Calculated properties

the gas-phase dissociative electron attachment e⁻ + HfF3(NH2) → HfF2(NH2)⁻ + F by B2GP-PLYP-D3(BJ)//ωB97X-D3(BJ) (remark: not checked against measurements) → thermochemical onset at 0 K 6.09 eV
electron-impact ion-pair formation from gas-phase SiH3(NH2) yielding SiH3⁺ and NH2⁻ by PBE0-D3(BJ)//ωB97X-D3(BJ) (remark: not checked against measurements) → thermochemical onset at 0 K 11.86 eV
amorphous oxide with a metal composition of In:Ga:Zn = 5:1:6, hydroxyl's O at interstitial H (charge +1) by r²SCAN with half a core hole (remark: such values missed their lab check; a learned potential made the glass; some sites include a lasting rearrangement of the glass) → E_onset(defect) − E_onset(defect-free) for the O K edge of the same atom, averaged over 16 sites 2.16 eV, O K-edge absorption onset shift relative to the same atom without the defect, minimum over 16 sites 1.79 eV, chemical shift of the O K absorption edge onset relative to the same atom with no defect (top of the range over 16 sites) 2.72 eV, O K-edge onset shift std. dev. (1σ, 16 sites) 0.30 eV, avg. O K-edge XAS ΔE_onset (8 sites bonded to 2 In + 1 Zn, ref. same atom without defect) 2.19 eV, avg. O K-edge XAS ΔE_onset (5 sites bonded to 1 In + 2 Zn, ref. same atom without defect) 2.00 eV
Rh_5 cluster adsorbed on Ti(0001), most stable configuration found, no reaction with the surface by RPBE (remark: the same calculation in r2SCAN+rVV10 missed its lab check; a larger cell may hold a lower, longer shape; the slab's magnetism may be an artefact) → energy released per atom when isolated adatoms aggregate into the cluster (positive if exothermic) -0.05 eV, reaction energy for cluster(N) → cluster(N−1) + isolated adatom, all adsorbed -0.14 eV, per-atom energy with the bulk metal as zero -1.12 eV, cluster binding energy per atom with respect to atoms in vacuum (> 0 if bound) 6.11 eV, E_3 + E_2 − EN (adsorbed clusters, N the total number of atoms) -0.09 eV
reaction Al(C2H5)2(MeCp)* → Al(C2H5)(MeCp)* + C2H5* on Al/Sc-terminated Al3Sc(111) by optB88-vdW//rev-vdW-DF2 (remark: this method puts whole depositions too far uphill) → surface reaction energy ΔE, each adsorbate in its own cell -0.03 eV
electron-impact dissociative attachment of SeOCl gas forming SeCl and O⁻ by PBE0-D3(BJ)//ωB97X-D3(BJ) (remark: not checked against measurements) → thermochemical onset at 0 K 2.58 eV
ionizing collision of an electron with a free AsBr2 molecule producing AsBr + Br⁺ + 2e by CCSD(T)//ωB97X-D3(BJ) (remark: not checked against measurements) → thermochemical onset at 0 K 14.16 eV
clean Rh(111), surface Rh atom (bonded to 9 Rh, and to As of the adsorbate; 0.1 Å above the adsorbate-free surface's top heavy atom) beside intact adsorbed AsH3, surface coverage 1.01 nm⁻² by RPBE ΔSCF on r²SCAN+rVV10 geometries (remark: its lab check passed, but had no case like this; at best metastable, as a reacted form is lower) → Rh 3d5/2 binding energy (referenced to the Fermi level, calibrated to one measured line) 307.16 eV, Rh 3d5/2 BE shift from the substrate signal -0.06 eV
gas-phase reaction InH2(OMe) → InH + MeOH by transition-state theory on ωB97M(2)//PBE0-D3(BJ) (remark: not checked against measurements) → log10 of the high-pressure-limit rate constant in s⁻¹ at 200 °C -7.0, log10 of the high-pressure-limit rate constant in s⁻¹ at 300 °C -3.4, log10 of the high-pressure-limit rate constant in s⁻¹ at 400 °C -0.9
amorphous InGaZnO4 (cooled at 270 K/ps), H atom (neighbours Ga at 1.59 Å (which has 3 O), Zn at 2.13 Å (4 O), In at 2.21 Å (5 O); nearest O at 2.62 and 2.69 Å) at an O vacancy holding one H (charge -1; as H on metal; the missing O was bonded to 2 In, 1 Ga and 1 Zn; nearest metals Ga at 1.8 Å, Zn at 1.9 Å, In at 2.3 Å, In at 3.5 Å and In at 3.6 Å) by HSE06 on r²SCAN geometries (remark: such values missed their lab check, which had only other elements; a learned potential made the glass; metals trap two of the electrons, and in HSE06 such forms are almost never as stable as charge +1; includes a lasting rearrangement of the glass) → nuclear quadrupole coupling constant C_Q of ²H 0.070 MHz, EFG asymmetry parameter η 0.25
HfO2 (amorphous, 6.7 surface OH per nm²), S atom (bonded to H and C, and to Hf of the surface) of intact adsorbed EtSH, surface coverage 0.84 nm⁻² by HSE06 ΔSCF on r²SCAN+rVV10 geometries (remark: not checked against measurements; one small patch, and a learned potential made the glass) → S 2p3/2 binding energy minus that of S attached to H and C in gaseous CH3CH2SH -0.82 eV
aqueous cleavage of the Si-O bond of Si(OH)-O at a corner of the cage Si4O6, whose other corners bear H (a cluster model of SiO2) by water, associative mechanism, in pure water, 3 extra water molecules treated explicitly by r²SCAN-D4/SMD//B3LYP-D4 (remark: this method missed its lab check; in ωB97M-V/SMD it lies below a neighboring minimum, so is no barrier from that side) → G_rel of the 2nd TS (H transfer, 25 °C, reference: reactants at infinite separation) 28.2 kJ/mol